compound	symmetry	system	method	remark	result
gas-phase dissociative ionization e⁻ + Zn(allyl)Me → Zn(allyl)⁺ + CH3 + 2 e⁻	-	-	PBE0-D3(BJ)//ωB97X-D3(BJ)	not checked against measurements	thermochemical threshold energy at 0 K 9.87 eV
TiN (100), bare	-	inhibitor layer of CF3COOH (bound by CF3COOH → C2O2F3* + ½ H2), supercell area of 1.78 nm²	optB88-vdW//r2SCAN+rVV10	r2SCAN+rVV10 missed its lab check on layers' densities and losses	saturation coverage (until sites run out or further molecules gain over 2.0 eV less than the first) 5.6 molecules per nm²
two-atom system of uncharged F and Ta in free space	-	most stable electronic state found, E = 0 for the dissociated atoms	scalar-relativistic ωB97M-V	not checked against measurements	interaction energy (0.2 Å apart) 10263.2 eV; interaction energy (0.25 Å apart) 6286.7 eV; interaction energy (0.3 Å apart) 4065.4 eV; interaction energy (0.35 Å apart) 2698.4 eV; interaction energy (0.4 Å apart) 1852.2 eV; interaction energy (0.45 Å apart) 1312.9 eV
bare Ru(0001)	-	full inhibitor layer of butylsilane (bound by SiH3(nBu) → SiC4H10* + H2), 1.57 nm² cell, 6.3 molecules per nm²	r2SCAN+rVV10	some protons have moved	mean length of the Si-Ru bonds to the surface 2.36 Å; mean Bader charge of a molecule's largest adsorbed fragment 0.81 e; change in the cell's dipole moment from the uninhibited surface (positive if its positive end points outward) 1.69 e Å
low-density a-InGaZnO$_{4}$ model with ρ = 5.53 g·cm⁻³	-	O atom (bonded to 4 In; 3.51 Å from the defect) at interstitial H (charge -1; as a hydroxyl; nearest metals Ga at 2.3 Å, Zn at 2.4 Å, Zn at 2.7 Å, Ga at 2.8 Å and In at 2.9 Å)	HSE06 on r2SCAN geometries	such values missed their lab check; a learned potential made the glass; metals trap two of the electrons, and in HSE06 such forms are almost never as stable as charge +1	quadrupole coupling C_Q of ¹⁷O 2.07 MHz
amorphous mixed oxide of indium, gallium and zinc in the atomic proportions 2:3:1	-	Ga atom (bonded to 5 O; 3.56 Å from the defect) at an O vacancy (charge +2; the missing O was bonded to 1 In and 2 Ga; nearest metals In at 2.1 Å, Ga at 2.3 Å, Ga at 2.5 Å, Ga at 2.6 Å and Ga at 3.5 Å)	HSE06 on r2SCAN geometries	such values missed their lab check; a learned potential made the glass	quadrupole coupling C_Q of ⁷¹Ga 14.9 MHz
anion dissociation (CrOF$_{2}$⁻ → CrOF + F⁻, gas phase)	-	-	ωB97M-V//ωB97X-D3(BJ)	not checked against measurements	dissociation energy at 0 K 3.99 eV
amorphous In-Ga-Zn oxide (In:Ga:Zn = 5:1:6)	-	O atom (bonded to 4 In; 3.67 Å from the defect) at interstitial H (charge -1; as a hydroxyl; nearest metals Zn at 2.4 Å, Zn at 2.5 Å, In at 2.5 Å, Zn at 2.5 Å and In at 2.9 Å)	r2SCAN	such values missed their lab check; a learned potential made the glass; metals trap two of the electrons, and in HSE06 such forms are almost never as stable as charge +1; includes a lasting rearrangement of the glass	quadrupole coupling C_Q of ¹⁷O -1.92 MHz; field-gradient asymmetry η 0.51
α-cristobalite SiO$_{2}$ cut along the (101) plane and hydroxylated to 4.9 Q³ Si–OH groups per nm²	-	etch step (*O)2SiF2 + NH3(g) → (*O)SiF2(NH2) + *OH (NH3 breaking the Si-O back bond; once the site has reacted with 1 HF), in-plane cell area of 1.63 nm²	r2SCAN+rVV10	charges from the smooth valence density	total Bader charge of the atoms that came from the gas (at the transition state) 0.00 e; total Bader charge of the atoms that came from the gas (with the products adsorbed) -0.08 e
Ir(CH$_{2}$CHCH$_{2}$)$_{2}$(CH$_{2}$CHCH)* dissociation into Ir(CH$_{2}$CHCH$_{2}$)$_{2}$* and CH$_{2}$CHCH* on Ir(211)	-	-	harmonic transition-state theory on rev-vdW-DF2	this method missed its lab check on barriers	log10 of the forward rate constant in s⁻¹ (200 °C) 11.0; log10 of the forward rate constant in s⁻¹ (300 °C) 11.4; log10 of the forward rate constant in s⁻¹ (400 °C) 11.7; log10 of the backward rate constant in s⁻¹ (300 °C, per site at unit coverages) 4.7
4H-SiC	P63mc	P on C's site next to a vacancy of Si, in its lowest form at each charge	DD-r2SCAN	not checked against measurements	lowest principal value of the elastic dipole (positive if it expands the crystal) (charge -3, Fermi level at the valence band top) 13.9 eV; middle principal value of the elastic dipole (positive if it expands the crystal) (charge -3, Fermi level at the valence band top) 15.7 eV; highest principal value of the elastic dipole (positive if it expands the crystal) (charge -3, Fermi level at the valence band top) 15.7 eV
monoclinic HfO2	P21/c	C on O's site next to Sn on Hf's site, charge +4, at a 3-fold site of O, C1 symmetry, local vibrational mode: the 2nd highest of 3	r2SCAN	its lab check passed, but had no case like this	harmonic wavenumber 1366 cm-1; harmonic wavenumber (¹³C in place of ¹²C at the defect's C) 1328 cm-1
Mo (110), bare	-	tetrakis(dimethylamido)molybdenum adsorbed, surface cell area 1.12 nm², p = 10 Pa	transition-state theory on r2SCAN+rVV10	the adsorbed molecule has a nearly broken bond	log10 of the equilibrium fractional coverage by the intact molecule, ignoring reactions (250 °C) 0.0
clean 2×1-reconstructed Si(001) surface	-	band of the antisymmetric deformation of SiH3 bonded to Sn (2 modes per cell) at the reacting site after the step SiH4(g) → SiH3* + H* (at the two atoms of one dimer (bare Si and bare Sn)), simulation cell of 2.4 nm²	PBEsol	the product may have lower forms	harmonic wavenumber (intensity-weighted mean) 888 cm-1
SrTiO$_{3}$-based perovskite alloy with 1 La on the Sr sublattice and 1 Al on the Ti sublattice per 4 formula units	-	lowest arrangement found, (001) film clamped to the lattice of SrVO3, space group P2, pseudocubic axes a ≤ b	PBEsol	the same calculation in PBEsol on the r2SCAN+rVV10 structure missed its lab check; for one orientation of the dopants	optical permittivity along a 5.65; optical permittivity along b 5.78; optical permittivity along c 5.69
C in place of one Sc atom in the top plane of the Sc-terminated ScSi(010) surface	-	axes c < a < b, C relaxes off the site	BEEF-vdW on rescaled rev-vdW-DF2 geometries	the same calculation in rev-vdW-DF2 missed its lab check on pure metals; reference state: run without spin, though it may be magnetic; reference state: metastable, as the impurity lies lower away from the site	segregation energy (from the like site 4.8 Å deep, negative if this site is favored) -1.43 eV
pristine C54-TiSi$_{2}$(001)	-	reaction [C4H7O]* + Hf(NMe2)4 → NMe2* + [C4H7O]Hf(NMe2)3* (Hf(NMe2)4 = tetrakis(dimethylamido)hafnium) at a full inhibitor layer of butanal (bound by butanal → C4H7O* + H*; 3.8 per nm²), less one molecule per cell,, supercell area of 1.57 nm²	r2SCAN+rVV10	not checked against measurements; the slab has a lower form	reaction energy (from the separated reactants to the adsorbed products) -0.34 eV
O2 adsorbed on Al-terminated RuAl(100) precovered with 16.7 O per nm²	-	1.07 nm² cell	RPBE//rev-vdW-DF2	the same calculation in rev-vdW-DF2 missed its lab check on clean surfaces; the surface itself rearranges; the layer rearranges into a lower form than its reference; it may split as it lands; the layer has a lower arrangement that the search missed	adsorption energy (negative if bound) -1.37 eV; change in adsorption energy from the clean surface (positive if weaker) 1.51 eV
β-Si$_{3}$N$_{4}$	-	Mn$_\text{Si}$, charge +1, spin 1, about Cs symmetry, nucleus: N with 1 Mn at 1.74 Å and 2 Si at 1.78 Å, 1.74 Å from the atom with the most spin	HSE06	-	net p spin on the atom (in its PAW sphere) -0.099 electrons
gaseous ScMe2(OH)	-	name: hydroxodimethylscandium	binary-encounter-Bethe (BEB) theory on Hartree-Fock orbitals with an ωB97M-V threshold	not checked against measurements; Hartree-Fock's electronic state may differ from DFT's	electron-impact ionization rate coefficient (Maxwellian electrons, kT = 2 eV) 4e-16 m³/s; electron-impact ionization rate coefficient (Maxwellian electrons, kT = 3 eV) 2.9e-15 m³/s; electron-impact ionization rate coefficient (Maxwellian electrons, kT = 5 eV) 1.8e-14 m³/s; electron-impact ionization rate coefficient (Maxwellian electrons, kT = 10 eV) 8.6e-14 m³/s
OH overlayer on Rh(211)	-	A = 1.07 nm²	rev-vdW-DF2	the surface itself rearranges; at best metastable in rev-vdW-DF2	mean formation energy per adsorbate (17.8 per nm², against H2O(g) and H2(g)) 0.18 eV
abstraction reaction InCl$_{3}$ + SiH$_{3}$ → InCl$_{2}$ + SiH$_{3}$Cl in the gas phase	-	-	ωB97M-V//ωB97X-D3(BJ)	this method missed its lab check on activation energies	activation enthalpy at 298 K (from separated reactants, doublet path) -31.1 kJ/mol
clean monoclinic ZrO$_{2}$($\bar{1}$11)	-	ordered monolayer of the amine C8H19N (R-NH2 → RNH2*, R = octyl), molecular coverage 2.25 nm⁻², 1 per periodic cell	rev-vdW-DF2	this kind of calculation missed its lab check	monolayer thickness (from the uncoated surface's top atom to the molecules', not counting H) 4.7 Å
an As dangling bond (backed by one As, one Ga and one In) near the interface of Al2O3 on As-terminated In0.5Ga0.5As(001)	-	1.3 Å into the In0.5Ga0.5As from interface 1, the upper As-terminated (001) face of In0.5Ga0.5As against Al2O3, total charge 0, reaction: As• + H2 → As-H + H	HISS + transition-state theory with a kT/h prefactor	one path at one site in one model; the dangling bond's spin starts on another atom; the released atom ends up bonded, not free; the reactants have a lower arrangement; not checked against measurements	log10 of the zero-point-corrected forward rate per second (at 125 °C) -0.2; log10 of the zero-point-corrected forward rate per second (at 400 °C) 5.4
gas-phase reaction SiCl3N(C(CH3)(NCH(CH3)2))(CH(CH3)2) → SiCl3N(C(CH3)(NCH(CH3)2))(CHCH3) + CH3	-	-	a collision-limit estimate on ωB97M-V//PBE0-D3(BJ) with Lindemann falloff	not checked against measurements	log10 of an upper bound on the rate constant in s⁻¹ (300 °C, in 100 Pa of N2) -9.6
bare Cu(111)	-	reaction HfCp(NMe2)3 → C11H22HfN3* + H* (by C-H scission; HfCp(NMe2)3 = (cyclopentadienyl)tris(dimethylamido)hafnium) at a full inhibitor layer of hexafluoroacetylacetone (enol) (bound by Hhfac → C5HO2F6* + ½ H2; 2.7 per nm²), 1.48 nm² cell	rev-vdW-DF2//r2SCAN+rVV10	not checked against measurements; an unconfirmed saddle; the inhibitors move aside, over an unknown barrier	transition-state energy (relative to the separated reactants) 0.97 eV; activation barrier (from the adsorbed state) 1.50 eV; shift of the transition-state energy by the inhibitor (inhibited less uninhibited surface, each at its best site) 1.32 eV
BC adsorbed on Al-terminated theta-CuAl$_{2}$(001)	-	-	RPBE//rev-vdW-DF2	the same calculation in rev-vdW-DF2 missed its lab check	formation energy (against BH3(g), CH4(g) and H2(g)) 1.31 eV
reaction ZrCl(OH)$_{2}$(g) + e⁻ → ZrCl(OH)(g) + OH⁺(g) + 2e⁻	-	-	CCSD(T)//ωB97X-D3(BJ)	not checked against measurements; a ground state's spin is unsure	thermochemical threshold energy at 0 K 18.70 eV
amorphous gallium zinc oxide with an atomic Ga:Zn ratio of 1:2	-	O atom (neighbours Ga at 1.86 Å (which has 4 O), Zn at 1.91 Å (4 O), Zn at 1.93 Å (4 O); 2.41 Å from the defect) at interstitial H (charge -1; as H on metal; nearest metals Zn at 1.6 Å, Zn at 1.6 Å, Zn at 2.6 Å, Zn at 2.8 Å and Zn at 3.5 Å)	r2SCAN ΔSCF	not checked against measurements; a learned potential made the glass; usually not the lowest form at this charge; includes a lasting rearrangement of the glass; without the cell's charged background, about 0.2 eV higher per unit of positive charge	core-level O 1s binding-energy shift (relative to its element's mean in the defect-free film) -0.15 eV
organosilicate glass (SiCOH) with CH3/Si = 1/3 (Si$_{30}$C$_{10}$O$_{55}$H$_{30}$ model)	-	reaction Si-O + H2 → Si-H + H-O of one molecule with one Si-O bond, single 1.63 Å bond picked for low TS energy, attacked Si 4-fold coordinated by O, leaving O 2-fold coordinated by Si, bond angle at that O 126°	r2SCAN+rVV10	barely checked against measurements; the glass is a bond-switching model; probably about 0.2 eV too low, to judge by coupled cluster on molecules	transition-state energy (relative to the free gas and the empty glass) 2.16 eV; activation barrier (from the molecule's lowest state beside the bond) 2.26 eV
Li in place of Zn at the 180° domain wall on (21-30) in wurtzite ZnO	-	an IDB* with a kink every 2½ cells, whose step moves those kinks, charge -1, one defect per 89 Å² of wall	HSE06 on r2SCAN+rVV10 geometries	not checked against measurements; uncorrected for its images' field, which can attract the wall	barrier for the wall to step through the defect (easier direction) 0.449 eV; barrier for the wall to step through the defect (harder direction) 0.449 eV; highest overall climb for the wall to pass the defect (easier direction) 0.548 eV; highest overall climb for the wall to pass the defect (harder direction) 0.580 eV
cyclo[C(CH$_{3}$)CH$_{2}$CH$_{2}$CH$_{2}$CH$_{2}$]* on Al/Sc-terminated Al$_{3}$Sc(111)	-	-	r2SCAN+rVV10//rev-vdW-DF2	the same calculation in rev-vdW-DF2 missed its lab check	formation energy (against CH4(g) and H2(g)) 4.90 eV